Calculated properties

Crystal; Symmetry; System; Functional; Remark; Result
Ge2SbInTe5; P3m1, No. 156; -; rVV10; -; formation energy from the elements -0.14 eV per atom
Cu2NiSn intermetallic; Cmcm, No. 63; -; GGA-PBE; -; d_max from Ni to its first coordination shell 2.873 Å
GeO; -; sheet; GGA-PBE; -; CBM depth below vacuum 3.22 eV
cadmium zinc sulfide CdZnS2; R3m, No. 160; -; HSE06@PBE; -; calculated bandgap energy 2.31 eV
Ru4SiGe; P-6m2, No. 187; -; GGA-PBE; -; formation energy from the elements -0.02 eV per atom
Ga4Te2SeS; -; atomically thin sheet; DFT-LDA; doubtful; CBM depth below vacuum 4.19 eV
gold gallium oxide AuGaO2; P4mm, No. 99; -; DFT-LDA; -; mean carrier speed at the Fermi energy 2.237 10⁵ m/s
ZnSiPSb; I2_12_12_1, No. 24; -; SevenNet-l3i5 (machine-learned potential); -; formation energy from the elements -0.11 eV per atom